Computed values

Within r2SCAN+rVV10, the band of the rock of CH3 bonded to C (mixed with the rock of CH2 bonded to C and N; the 2nd highest in wavenumber of 3 such; one mode per cell) at the reacting site after the step O-H* + SiMe3(NEt2) → O-SiMe2(NEt2)* + CH4 on α-cristobalite SiO2(101) with 4.9 single silanols per nm² (1.6 nm² cell) (remark: such values missed their lab check in r2SCAN+rVV10; the product may have lower forms) is found to have a harmonic vibrational frequency of 1143 1/cm.
A pair made of interstitial H and a Sr atom occupying a Hf lattice site in ferroelectric orthorhombic HfO2 (charge -1, C1 symmetry, local vibrational mode: the 3rd highest of 3, a bend or wag of H across its bond to O) was studied in r²SCAN (remark: the structure may be metastable in r2SCAN; may lie within the host's longitudinal optical band), where its harmonic frequency equals 826 1/cm.
The band of the symmetric Si-Cl stretch of Cl bonded to Si (the 2nd highest in wavenumber of 3 such; one mode per cell) at the reacting site after the step O-H* + Si2Cl6 → O-Si(SiCl3)Cl2* + HCl (SiCl3 = trichlorosilyl) on a-InGaZnO4 (6.9 OH/nm²) (simulation cell of 1.2 nm²) was studied in PBEsol (remark: such values missed their lab check in r2SCAN+rVV10; one small patch, and a learned potential made the glass; the product may have lower forms), where its harmonic vibrational frequency equals 438 1/cm.
The band of the bend of NH bonded to two Si (the higher in wavenumber of 2 such; one mode per cell) at the reacting site after the step Ru(dmbd)(CO)3 → Ru(dmbd)(CO)2* + CO (dmbd = 2,3-dimethylbutadiene) on β-Si3N4(0001) with 6.0 NH2/nm² and 6.0 NH/nm² (simulation cell of 1.5 nm²) was studied in r2SCAN+rVV10 (remark: such values missed their lab check in r2SCAN+rVV10; the product may have lower forms), where its harmonic vibrational frequency equals 1197 1/cm and its harmonic wavenumber with deuterium substituted for hydrogen equals 1013 1/cm.
Within PBEsol, the band of the C-C stretch of CH3 bonded to C (mixed with the rock of CH3 bonded to C; the highest in wavenumber of 4 such; 2 modes per cell) at the reacting site after the step SiH3(NiPr2) → SiH3* + NiPr2* on adsorbate-free Ru(0001) (simulation cell of 1.0 nm²) (remark: such values missed their lab check in r2SCAN+rVV10; the product may have lower forms) is found to have an intensity-weighted band centre (harmonic) of 1080 1/cm.
Within r2SCAN+rVV10, the band of the antisymmetric deformation of CH3 bonded to N (4 modes per cell) at the reacting site before the step SiMe3* → SiMe2* + Me* (earlier: SiMe3(NMe2) dissociates at its bond to NMe2) on bare Al(111) (1.1 nm² cell) (remark: such values missed their lab check in r2SCAN+rVV10) is found to have an intensity-weighted band centre (harmonic) of 1480 1/cm and a harmonic wavenumber with deuterium substituted for hydrogen of 1068 1/cm.
The band of the twist of BH2 bonded to two Si (one mode per cell) at the reacting site after the step BH3(g) → BH2* + H* (at neighbouring atoms of two dimers in one row (bare Si and bare Si)) on (2×1) Si(001) with H termination everywhere else (simulation cell of 2.4 nm²) was studied in rev-vdW-DF2 (remark: the product may have lower forms), where its harmonic vibrational frequency equals 539 1/cm.
Within PBEsol at r2SCAN's lattice, P on Si's site next to Ti on Si's site in 4H-SiC (P63mc) (4H polytype, charge 0, C1 symmetry, local vibrational mode: the only one, mostly of atoms other than the defect's P, in a phonon gap) (remark: its lab check passed, but had no case like this) is found to have a harmonic frequency of 664 1/cm.
Within r²SCAN, a pair made of an As-site vacancy and a B atom occupying a Ga lattice site in GaAs (charge +1, Cs symmetry, local vibrational mode: the 3rd highest of 3) is found to have a harmonic frequency of 368 1/cm, a harmonic vibrational frequency (64-site supercell, single k-point) of 370 1/cm and a harmonic wavenumber ν̃ after ¹¹B → ¹⁰B isotope substitution of the defect boron atom of 385 1/cm.
Within r2SCAN+rVV10, the band of the antisymmetric Ga-N stretch of NH bonded to three Ga (2 modes per cell) at the reacting site after the step H2O(g) → OH* + H* (at two bonded surface atoms (bare Ga and bare N)) on clean GaN (10-10) (simulation cell of 1.3 nm²) (remark: the product may have lower forms; less sure, as it couples to atoms that were held) is found to have an intensity-weighted band centre (harmonic) of 589 1/cm and a harmonic wavenumber with deuterium substituted for hydrogen of 538 1/cm.
Within r2SCAN+rVV10, the band of the Si-Cl stretch of Cl bonded to Si (mixed with the Mo-Si stretch of Si bonded to three Cl and Mo; one mode per cell) at the reacting site after the step SiCl4 → SiCl3* + Cl* on bare Mo(110) (1.1 nm² cell) (remark: such values missed their lab check in r2SCAN+rVV10; the product may have lower forms) is found to have a harmonic vibrational frequency of 544 1/cm.